Relaxed structures from a DFT study of the ligand transfer F* + HCOOH → HCOO* + HF, which hands HCOO to a top Mg atom (originally bonded to 5 F) on MgF2(110)

They can include metastable forms and reference structures, such as a clean host or a free molecule. Learned potentials proposed many of the starting structures, and made any amorphous part.

A slab (CF96H2Mg48O2), relaxed in r2SCAN+rVV10 with the first 40 atoms held:
149
Lattice="13.0206 0 0 6.5103 12.1487 0 0 0 25" pbc="T T F"
F 0.002 -0.001 6
F 6.512 -0.001 6
F 6.512 3.036 6
F 13.023 3.036 6
F 6.512 6.074 6
F 13.022 6.073 6
F 6.512 9.111 6
F 13.022 9.111 6
Mg 6.51 1.518 7.135
Mg 13.02 1.518 7.135
Mg 6.51 4.555 7.135
Mg 13.02 4.555 7.135
Mg 6.51 7.592 7.135
Mg 13.02 7.592 7.135
Mg 6.51 10.629 7.135
Mg 13.02 10.629 7.135
F 2.028 1.517 7.167
F 4.482 1.518 7.162
F 8.538 1.517 7.167
F 10.992 1.518 7.162
F 4.481 4.555 7.162
F 8.538 4.554 7.167
F 10.992 4.554 7.162
F 15.048 4.555 7.167
F 4.481 7.592 7.162
F 8.538 7.591 7.167
F 10.992 7.591 7.162
F 15.048 7.592 7.167
F 8.538 10.629 7.167
F 10.992 10.629 7.162
F 15.048 10.629 7.167
F 17.503 10.629 7.162
Mg 3.255 -0.001 7.346
Mg 9.765 -0.001 7.346
Mg 3.255 3.036 7.346
Mg 9.765 3.036 7.346
Mg 3.255 6.074 7.346
Mg 9.765 6.073 7.346
Mg 9.765 9.11 7.346
Mg 16.275 9.111 7.346
F 0.001 -0.001 8.545
F 6.512 3.036 8.55
F 13.02 3.032 8.544
F 6.515 6.078 8.549
F 6.513 9.113 8.547
F 13.023 12.147 8.549
F 13.026 6.074 8.551
F 13.023 9.108 8.55
F 3.237 0.014 9.269
F 3.239 3.025 9.27
F 9.761 3.036 9.258
F 9.754 6.076 9.258
F 16.265 6.07 9.258
F 9.754 9.113 9.258
F 16.269 9.109 9.258
F 16.271 12.147 9.258
F 5.211 1.513 10.537
F 7.807 1.517 10.536
Mg 9.758 1.518 10.527
F 11.715 1.512 10.518
Mg 6.5 3.036 10.533
Mg 13.008 3.045 10.511
Mg 3.256 4.551 10.545
F 5.215 4.564 10.516
F 7.809 4.555 10.538
Mg 9.761 4.556 10.529
F 11.713 4.565 10.498
F 14.311 4.554 10.55
Mg 6.508 6.072 10.534
Mg 13.017 6.076 10.535
F 5.209 7.592 10.518
F 7.806 7.593 10.543
Mg 9.764 7.591 10.53
F 11.718 7.591 10.523
F 14.315 7.595 10.548
Mg 16.273 7.592 10.527
Mg 6.504 9.105 10.521
Mg 13.014 9.11 10.534
Mg 9.764 10.635 10.533
F 11.722 10.624 10.517
F 14.318 10.624 10.536
Mg 16.27 10.627 10.526
F 18.226 10.623 10.512
Mg 13.013 12.145 10.532
Mg 19.522 12.142 10.512
F 1.279 1.518 10.574
Mg 3.249 1.522 10.602
F 7.797 10.627 10.552
F 9.781 3.034 11.808
F 3.304 3.077 11.832
F 3.265 6.092 11.799
F 9.776 6.07 11.812
F 9.771 9.104 11.802
F 16.29 9.116 11.811
F 9.783 12.104 11.823
F 16.282 12.145 11.806
F 6.524 3.047 12.51
F 12.885 3.074 12.488
F 6.502 6.084 12.521
F 12.977 6.074 12.523
F 6.466 9.098 12.511
F 12.991 9.107 12.523
F 13.041 12.127 12.512
F 19.42 12.108 12.512
F 1.941 1.55 13.513
Mg 9.749 3.035 13.717
Mg 9.759 6.073 13.725
Mg 16.265 6.068 13.708
Mg 9.76 9.121 13.708
Mg 16.262 9.105 13.722
Mg 16.226 12.142 13.711
Mg 3.211 0.034 13.774
F 4.494 1.489 13.786
Mg 12.991 1.529 13.771
Mg 3.267 3.033 13.804
F 15.022 4.574 13.832
Mg 6.485 1.515 13.91
F 8.526 1.523 13.889
F 10.981 1.492 13.942
Mg 13.023 4.545 13.933
F 4.487 4.588 13.9
Mg 6.496 4.554 13.934
F 8.532 4.557 13.891
F 4.472 7.597 13.93
Mg 6.502 7.584 13.94
F 8.529 7.602 13.894
F 10.979 7.592 13.926
Mg 13.007 7.584 13.939
F 15.035 7.589 13.893
Mg 6.483 10.598 13.873
F 8.493 10.619 13.862
F 10.961 10.636 13.942
Mg 12.989 10.627 13.935
F 15.031 10.613 13.895
F 10.984 4.539 13.967
F 17.487 10.649 13.96
F 13.102 2.956 15.034
F 0.121 0.014 15.074
F 6.523 0.003 15.064
F 6.507 3.026 15.058
F 6.538 6.073 15.079
F 13.017 6.057 15.079
F 6.505 9.129 15.067
F 13.016 9.106 15.074
H 1.46 0.159 15.78
O 2.406 0.538 15.821
O 3.027 2.683 15.858
C 2.347 1.787 16.299
H 1.642 1.927 17.125

A slab (CF96H2Mg48O2), relaxed in r2SCAN+rVV10 with the first 40 atoms held:
149
Lattice="13.0206 0 0 6.5103 12.1487 0 0 0 25" pbc="T T F"
F 0.002 -0.001 6
F 6.512 -0.001 6
F 6.512 3.036 6
F 13.023 3.036 6
F 6.512 6.074 6
F 13.022 6.073 6
F 6.512 9.111 6
F 13.022 9.111 6
Mg 6.51 1.518 7.135
Mg 13.02 1.518 7.135
Mg 6.51 4.555 7.135
Mg 13.02 4.555 7.135
Mg 6.51 7.592 7.135
Mg 13.02 7.592 7.135
Mg 6.51 10.629 7.135
Mg 13.02 10.629 7.135
F 2.028 1.517 7.167
F 4.482 1.518 7.162
F 8.538 1.517 7.167
F 10.992 1.518 7.162
F 4.481 4.555 7.162
F 8.538 4.554 7.167
F 10.992 4.554 7.162
F 15.048 4.555 7.167
F 4.481 7.592 7.162
F 8.538 7.591 7.167
F 10.992 7.591 7.162
F 15.048 7.592 7.167
F 8.538 10.629 7.167
F 10.992 10.629 7.162
F 15.048 10.629 7.167
F 17.503 10.629 7.162
Mg 3.255 -0.001 7.346
Mg 9.765 -0.001 7.346
Mg 3.255 3.036 7.346
Mg 9.765 3.036 7.346
Mg 3.255 6.074 7.346
Mg 9.765 6.073 7.346
Mg 9.765 9.11 7.346
Mg 16.275 9.111 7.346
F 13.021 3.039 8.542
F 6.512 6.074 8.549
F 13.02 6.072 8.546
F 6.514 9.112 8.549
F 6.512 12.147 8.549
F 6.511 3.036 8.553
F 13.024 9.109 8.552
F 13.022 12.146 8.553
F 3.252 0.01 9.264
F 3.243 3.035 9.274
F 9.76 3.038 9.258
F 9.761 6.074 9.258
F 16.263 6.056 9.256
F 9.759 9.112 9.258
F 16.266 9.119 9.253
F 16.266 12.147 9.259
Mg 6.504 -0.001 10.539
F 1.292 1.515 10.545
F 5.211 1.517 10.538
F 7.807 1.516 10.542
Mg 9.76 1.517 10.53
F 11.714 1.511 10.505
Mg 6.504 3.036 10.54
Mg 13.013 3.028 10.508
F 5.21 4.554 10.535
F 7.807 4.557 10.539
Mg 9.759 4.556 10.529
F 11.717 4.557 10.521
Mg 6.502 6.074 10.531
Mg 13.011 6.079 10.517
F 5.213 7.599 10.512
F 7.808 7.593 10.539
Mg 9.762 7.594 10.528
F 11.717 7.596 10.515
F 14.314 7.591 10.541
Mg 16.276 7.596 10.503
Mg 6.509 9.111 10.532
Mg 13.018 9.111 10.539
F 7.808 10.627 10.541
Mg 9.766 10.631 10.527
F 11.722 10.624 10.528
F 14.317 10.628 10.549
Mg 16.273 10.633 10.533
F 18.228 10.626 10.522
Mg 19.527 12.144 10.532
Mg 3.253 1.529 10.577
Mg 3.25 4.537 10.573
F 14.304 4.558 10.564
F 9.772 0.002 11.81
F 9.773 3.038 11.807
F 3.284 6.108 11.77
F 9.774 6.077 11.806
F 9.784 9.104 11.812
F 16.278 9.109 11.798
F 9.778 12.125 11.806
F 3.263 3.03 11.869
F 6.516 3.035 12.522
F 12.94 3.009 12.479
F 6.507 6.084 12.515
F 12.934 6.107 12.514
F 6.497 9.114 12.518
F 12.999 9.094 12.532
F 13.007 12.135 12.525
F 19.487 12.136 12.516
Mg 3.252 0.005 13.715
Mg 9.755 0.001 13.722
Mg 9.741 3.035 13.717
F 14.992 4.629 13.672
Mg 3.267 6.08 13.663
Mg 9.737 6.073 13.714
Mg 9.774 9.109 13.724
Mg 16.277 9.113 13.707
F 1.985 1.478 13.816
Mg 12.998 4.535 13.783
F 4.469 1.506 13.912
Mg 6.481 1.516 13.941
F 8.524 1.513 13.894
F 10.979 1.529 13.936
Mg 13.013 1.51 13.917
Mg 3.2 3.054 13.882
F 4.476 4.59 13.878
Mg 6.485 4.553 13.93
F 8.525 4.555 13.896
F 10.982 4.565 13.917
F 4.481 7.601 13.905
Mg 6.506 7.596 13.929
F 8.537 7.602 13.888
Mg 13.029 7.572 13.945
F 15.047 7.591 13.89
Mg 6.507 10.632 13.935
F 8.536 10.624 13.899
F 10.992 10.622 13.93
Mg 13.017 10.62 13.944
F 15.042 10.621 13.896
F 17.495 10.633 13.916
F 10.996 7.562 13.977
F 13.063 3.081 15.016
F 13.01 0.006 15.075
F 6.517 3.039 15.073
F 13.17 5.974 15.08
F 6.527 6.078 15.067
F 6.512 9.112 15.072
F 13.033 9.085 15.084
F 13.035 12.139 15.078
O 2.905 3.27 15.876
H 14.146 5.003 16.167
C 2.425 3.733 16.897
O 14.558 4.679 17.008
H 2.741 3.375 17.882

A slab (CF95HMg48O2), relaxed in r2SCAN+rVV10 with the first 40 atoms held:
147
Lattice="13.0206 0 0 6.5103 12.1487 0 0 0 25" pbc="T T F"
F 0.002 -0.001 6
F 6.512 -0.001 6
F 6.512 3.036 6
F 13.023 3.036 6
F 6.512 6.074 6
F 13.022 6.073 6
F 6.512 9.111 6
F 13.022 9.111 6
Mg 6.51 1.518 7.135
Mg 13.02 1.518 7.135
Mg 6.51 4.555 7.135
Mg 13.02 4.555 7.135
Mg 6.51 7.592 7.135
Mg 13.02 7.592 7.135
Mg 6.51 10.629 7.135
Mg 13.02 10.629 7.135
F 2.028 1.517 7.167
F 4.482 1.518 7.162
F 8.538 1.517 7.167
F 10.992 1.518 7.162
F 4.481 4.555 7.162
F 8.538 4.554 7.167
F 10.992 4.554 7.162
F 15.048 4.555 7.167
F 4.481 7.592 7.162
F 8.538 7.591 7.167
F 10.992 7.591 7.162
F 15.048 7.592 7.167
F 8.538 10.629 7.167
F 10.992 10.629 7.162
F 15.048 10.629 7.167
F 17.503 10.629 7.162
Mg 3.255 -0.001 7.346
Mg 9.765 -0.001 7.346
Mg 3.255 3.036 7.346
Mg 9.765 3.036 7.346
Mg 3.255 6.074 7.346
Mg 9.765 6.073 7.346
Mg 9.765 9.11 7.346
Mg 16.275 9.111 7.346
F 0.002 0.003 8.545
F 13.022 6.07 8.545
F 6.52 9.112 8.548
F 13.03 9.109 8.548
F 6.514 -0.001 8.55
F 6.516 3.036 8.552
F 13.024 3.036 8.55
F 6.514 6.074 8.55
F 3.233 0.015 9.26
F 9.754 0 9.259
F 3.227 3.036 9.275
F 9.754 3.036 9.259
F 9.754 6.072 9.259
F 16.254 6.058 9.26
F 9.747 9.105 9.255
F 16.257 9.116 9.255
Mg 6.494 0.001 10.535
F 5.205 1.52 10.519
Mg 9.754 1.518 10.53
F 11.712 1.519 10.514
Mg 6.496 3.036 10.54
Mg 13.006 3.036 10.524
F 5.205 4.553 10.519
Mg 9.754 4.555 10.53
F 11.712 4.554 10.514
Mg 6.494 6.072 10.535
Mg 13.006 6.082 10.515
F 5.21 7.6 10.503
Mg 9.759 7.589 10.533
F 11.713 7.601 10.499
F 14.313 7.592 10.546
Mg 16.274 7.595 10.514
Mg 6.507 9.109 10.532
Mg 13.017 9.113 10.532
F 7.802 10.63 10.545
Mg 9.764 10.627 10.514
F 11.72 10.621 10.503
Mg 16.269 10.632 10.533
F 18.223 10.621 10.499
Mg 19.516 12.14 10.515
F 1.278 1.517 10.58
Mg 3.247 1.53 10.578
F 7.801 1.517 10.551
Mg 3.247 4.543 10.578
F 7.801 4.556 10.551
F 14.299 4.555 10.581
F 7.804 7.587 10.553
F 14.314 10.635 10.553
F 9.787 0.004 11.813
F 9.774 3.036 11.809
F 3.303 6.108 11.786
F 9.787 6.068 11.813
F 9.776 9.107 11.802
F 16.286 9.114 11.802
F 9.813 12.113 11.786
F 3.279 3.036 11.865
F 6.483 3.036 12.524
F 12.894 3.036 12.535
F 6.464 6.075 12.52
F 12.908 6.113 12.493
F 6.476 9.111 12.52
F 12.986 9.111 12.52
F 12.974 12.147 12.52
F 19.419 12.108 12.493
F 1.953 1.427 13.633
F 14.973 4.646 13.632
Mg 9.754 0.003 13.725
Mg 9.707 3.036 13.716
Mg 9.754 6.07 13.724
Mg 16.274 6.081 13.692
Mg 9.75 9.108 13.714
Mg 16.26 9.113 13.714
Mg 9.764 12.141 13.692
Mg 13.004 1.478 13.822
Mg 13.004 4.595 13.822
Mg 6.461 1.519 13.941
F 8.517 1.504 13.874
Mg 3.154 3.037 13.87
Mg 6.462 4.554 13.941
F 8.517 4.569 13.874
F 4.468 7.606 13.928
Mg 6.495 7.591 13.935
F 8.523 7.589 13.873
Mg 13.007 7.599 13.936
F 15.03 7.596 13.871
Mg 6.497 10.622 13.936
F 8.52 10.625 13.871
F 10.979 10.615 13.927
Mg 13.006 10.63 13.934
F 15.033 10.632 13.873
F 4.438 1.508 13.954
F 10.983 1.549 13.965
F 10.982 4.524 13.965
F 4.438 4.565 13.954
F 10.975 7.587 13.951
F 17.485 10.634 13.951
F 0.019 0.029 15.047
F 13.04 6.043 15.047
F 6.551 3.036 15.071
F 6.521 6.077 15.072
F 6.524 9.111 15.076
F 13.034 9.11 15.075
F 13.031 12.144 15.072
O 13.278 3.036 15.174
O 2.417 3.038 15.778
C 14.228 3.038 16.04
H 13.922 3.039 17.096

A slab (CF96H2Mg48O2), relaxed in r2SCAN+rVV10 with the first 40 atoms held:
149
Lattice="13.0206 0 0 6.5103 12.1487 0 0 0 25" pbc="T T F"
F 0.002 -0.001 6
F 6.512 -0.001 6
F 6.512 3.036 6
F 13.023 3.036 6
F 6.512 6.074 6
F 13.022 6.073 6
F 6.512 9.111 6
F 13.022 9.111 6
Mg 6.51 1.518 7.135
Mg 13.02 1.518 7.135
Mg 6.51 4.555 7.135
Mg 13.02 4.555 7.135
Mg 6.51 7.592 7.135
Mg 13.02 7.592 7.135
Mg 6.51 10.629 7.135
Mg 13.02 10.629 7.135
F 2.028 1.517 7.167
F 4.482 1.518 7.162
F 8.538 1.517 7.167
F 10.992 1.518 7.162
F 4.481 4.555 7.162
F 8.538 4.554 7.167
F 10.992 4.554 7.162
F 15.048 4.555 7.167
F 4.481 7.592 7.162
F 8.538 7.591 7.167
F 10.992 7.591 7.162
F 15.048 7.592 7.167
F 8.538 10.629 7.167
F 10.992 10.629 7.162
F 15.048 10.629 7.167
F 17.503 10.629 7.162
Mg 3.255 -0.001 7.346
Mg 9.765 -0.001 7.346
Mg 3.255 3.036 7.346
Mg 9.765 3.036 7.346
Mg 3.255 6.074 7.346
Mg 9.765 6.073 7.346
Mg 9.765 9.11 7.346
Mg 16.275 9.111 7.346
F 6.508 0.002 8.547
F 6.507 3.036 8.55
F 6.508 6.071 8.547
F 6.507 9.11 8.549
F 13.017 9.111 8.55
F 13.018 3.036 8.552
F 13.017 6.074 8.55
F 19.528 12.147 8.55
F 3.262 0.015 9.261
F 3.265 3.036 9.275
F 9.765 3.036 9.257
F 3.262 6.058 9.261
F 9.766 6.074 9.258
F 9.77 9.108 9.255
F 16.28 9.113 9.255
F 16.276 12.147 9.258
Mg 0.002 0 10.533
F 1.298 1.518 10.541
F 7.81 1.517 10.529
Mg 9.768 1.517 10.528
F 11.72 1.516 10.531
Mg 6.513 3.036 10.525
Mg 13.022 3.036 10.536
F 7.81 4.556 10.529
Mg 9.768 4.556 10.528
F 11.72 4.557 10.531
F 14.318 4.555 10.541
Mg 6.512 6.079 10.521
Mg 13.023 6.073 10.533
F 5.215 7.595 10.53
F 7.811 7.596 10.522
Mg 9.767 7.592 10.531
F 11.721 7.592 10.535
F 14.319 7.594 10.525
Mg 16.276 7.591 10.516
Mg 6.511 9.113 10.534
Mg 13.021 9.109 10.534
F 7.808 10.627 10.525
Mg 9.766 10.63 10.516
F 11.725 10.626 10.53
F 14.322 10.626 10.522
Mg 16.277 10.629 10.531
F 18.231 10.629 10.535
Mg 13.022 12.142 10.521
Mg 3.256 1.532 10.575
F 5.22 1.518 10.557
Mg 3.256 4.541 10.575
F 5.221 4.555 10.557
F 9.755 0.001 11.809
F 9.762 3.036 11.803
F 9.755 6.072 11.809
F 16.276 6.099 11.793
F 9.763 9.111 11.803
F 16.273 9.11 11.802
F 9.766 12.122 11.793
F 3.256 3.036 11.869
F 6.562 3.036 12.522
F 12.992 3.036 12.514
F 6.549 6.096 12.504
F 13.007 6.087 12.515
F 6.516 9.107 12.522
F 13.027 9.114 12.522
F 13.059 12.126 12.504
F 19.518 12.135 12.515
Mg 9.793 3.036 13.71
Mg 9.767 6.074 13.719
Mg 16.274 6.074 13.697
Mg 9.767 9.112 13.713
Mg 16.277 9.109 13.713
Mg 9.764 12.147 13.697
Mg 16.278 12.147 13.719
F 2.015 1.48 13.842
F 4.518 1.477 13.814
F 4.518 4.595 13.814
F 15.035 4.593 13.842
Mg 6.512 1.494 13.857
F 8.538 1.534 13.921
F 10.994 1.509 13.9
Mg 13.034 1.515 13.926
Mg 3.252 3.036 13.875
F 8.538 4.539 13.921
Mg 6.512 4.579 13.858
F 10.994 4.564 13.9
Mg 13.034 4.557 13.926
F 4.487 7.592 13.903
Mg 6.512 7.595 13.939
F 8.54 7.59 13.919
F 10.992 7.596 13.9
Mg 13.021 7.592 13.933
F 15.05 7.598 13.907
Mg 6.511 10.629 13.933
F 8.539 10.623 13.907
F 10.997 10.629 13.903
Mg 13.022 10.627 13.94
F 15.05 10.631 13.919
F 17.502 10.626 13.9
F 6.514 0.024 15.06
F 6.46 3.036 15.068
F 13.004 3.036 15.059
F 6.514 6.049 15.06
F 13.009 6.075 15.072
F 6.507 9.111 15.077
F 13.017 9.111 15.077
F 19.52 12.146 15.071
O 3.309 3.037 15.886
H 5.659 3.033 16.346
C 3.854 3.033 16.983
O 5.128 3.032 17.206
H 3.262 3.03 17.904
